Simulation summary

| Formula | Space group | System | Theory | Remark | Formation energy [eV] |
|---|---|---|---|---|---|
| α-Bi2SeO5 | - | neutral interstitial oxygen, 32-atom supercell, referenced to the pure elements | PBEsol+D3(BJ) | doubtful: it includes the strain energy of another functional's geometry | 0.21 |
| Hf1 N3 Ti1 Zr1 | #156 | neutral zirconium vacancy, 24-atom supercell, referenced to the pure elements | PET-OMat-S (machine-learned potential) | - | 2.61 |
| mitrofanovite Pt3Te4 | #166 | neutral platinum vacancy (next to 3 Pt and 3 Te), supercell of 28 atoms, under tellurium-rich conditions | PET-OMAD-S (machine-learned potential) | - | 1.09 |
| Ga1 N1 | - | neutral nitrogen vacancy, supercell of 36 atoms, under nitrogen-rich conditions | PET-OMat-S+D3(BJ) (machine-learned potential) | - | 3.06 |
| Cd1 Mg1 O6 Si1 Sn1 | #146 | neutral antisite cadmium on the tin sublattice, 70-atom supercell, referenced to the pure elements | r²SCAN+rVV10 | doubtful: it includes the strain energy of another functional's geometry | 4.89 |
| Mg7ZnO8 | Cmmm | neutral Mg vacancy (site 3 of 3), 32-atom cell, from the pure elements | PET-OMat-S (machine-learned potential) | - | 7.42 |
| Nb2 P3 Ta1 | #8 | neutral niobium vacancy (site 2 of 4), 36-atom supercell, referenced to the pure elements | DFT (PBEsol) | doubtful | 4.74 |
| Ba1 O4 Sr1 Ti1 | #107 | neutral barium vacancy, 35-atom supercell, referenced to the pure elements | DFT (r2SCAN) | doubtful: it includes the strain energy of another functional's geometry | 8.70 |
| NaSbTe2 | R-3m | neutral Sb vacancy, 28-atom cell, from the pure elements | vdW-DF-C09 | doubtful: it includes the strain energy of another functional's geometry | 2.68 |
| Cr1 K1 P2 S7 | #5 | neutral interstitial sulfur, 33-atom supercell, referenced to the pure elements | r²SCAN+rVV10 | doubtful: it includes the strain energy of another functional's geometry | 0.52 |
| NbTi3Si4 | Pmmm | neutral Si-on-Ti antisite (site 1 of 3), 32-atom cell, from the pure elements | PET-OMAD-S (machine-learned potential) | - | 1.20 |
| Al1 H4 Li1 | #88 | neutral antisite aluminum on the lithium sublattice, 60-atom supercell, referenced to the pure elements | PET-OMat-S (machine-learned potential) | - | 2.91 |
| Pt2 Sn3 | #194 | neutral boron in an interstitial position, supercell of 30 atoms, under tin-rich conditions | SevenNet-0 (machine-learned potential) | - | 0.97 |
| Zr2AlC MAX phase | - | neutral interstitial aluminum, 32-atom supercell, referenced to the pure elements | DFT (PBE) | doubtful: it includes the strain energy of another functional's geometry | -0.60 |
| Al1 In3 O6 | #146 | neutral interstitial aluminum, 40-atom supercell, referenced to the pure elements | RPBE+D3 | doubtful: it includes the strain energy of another functional's geometry | 1.33 |
| L12 TiRh3 | - | neutral rhodium vacancy, supercell of 32 atoms, under titanium-rich conditions | PET-OMat-S (machine-learned potential) | - | 1.49 |
| W3MoS8 | Pmm2 | neutral W vacancy (site 2 of 3), 24-atom cell, from the pure elements | DFT-LDA | doubtful: it includes the strain energy of another functional's geometry | 6.64 |
| WMoO6 | P4mm | neutral Mo vacancy, 32-atom cell, from the pure elements | DFT (PBEsol) | - | 16.67 |
| Al1 Se1 | #12 | neutral interstitial selenium, supercell of 36 atoms, under selenium-rich conditions | r²SCAN+rVV10 | doubtful: it includes the strain energy of another functional's geometry | -0.39 |
| Ge1 Pb1 | #216 | neutral germanium vacancy, supercell of 32 atoms, under lead-rich conditions | PET-OMat-S (machine-learned potential) | - | 0.96 |
| In4 S2 Se1 Te1 | #156 | neutral antisite indium on the sulfur sublattice (site 1 of 2), 32-atom supercell, referenced to the pure elements | r²SCAN+rVV10 | - | 3.10 |
| Ag1 Cl6 Mo1 Rb2 | #225 | neutral rubidium vacancy, 30-atom supercell, referenced to the pure elements | vdW-DF-C09 | doubtful: it includes the strain energy of another functional's geometry | 4.19 |
| Al2 Sb2 Ti1 Zr1 | #22 | neutral antisite titanium on the antimony sublattice, 36-atom supercell, referenced to the pure elements | MACE-MPA-0 (machine-learned potential) | - | 0.16 |
| C2 Nb1 Ti1 | #123 | neutral titanium vacancy, 32-atom supercell, referenced to the pure elements | rev-vdW-DF2 | doubtful: it includes the strain energy of another functional's geometry | 6.62 |
| cubic perovskite CsCaF3 | #221 | neutral antisite calcium on the cesium sublattice, 35-atom supercell, referenced to the pure elements | DFT (PBE) | - | 1.45 |
| rock-salt SnTe | Fm-3m | neutral Sn vacancy, 32-atom cell, Te-rich | AM05 | doubtful: it includes the strain energy of another functional's geometry | 0.15 |
| Ge1 Si3 W2 | #38 | neutral antisite germanium on the silicon sublattice (next to 3 Ge, 2 Si and 5 W), 36-atom supercell, referenced to the pure elements | DFT (PBEsol) | doubtful: it includes the strain energy of another functional's geometry | 0.71 |
| Al1 Ga6 O12 Sc1 | #1 | neutral antisite scandium on the gallium sublattice (site 1 of 6), 40-atom supercell, referenced to the pure elements | RPBE | doubtful: it includes the strain energy of another functional's geometry | -4.25 |
| hcp Re | P63/mmc | neutral Re vacancy, 36-atom cell, from the pure elements | CHGNet 0.3.0 (machine-learned potential) | - | 1.15 |
| CuPt-ordered Ga2PAs | - | neutral gallium vacancy (next to 1 As and 3 P), 28-atom supercell, referenced to the pure elements | SevenNet-0 (machine-learned potential) | - | 2.70 |
| Co3 Ni1 Si8 | #139 | neutral antisite silicon on the cobalt sublattice (site 2 of 2), 24-atom supercell, referenced to the pure elements | MACE-MPA-0 (machine-learned potential) | - | 3.19 |
| Al5 Ni3 | #123 | neutral hydrogen in an interstitial position, supercell of 32 atoms, under aluminum-rich conditions | DFT (PBEsol) | - | 0.72 |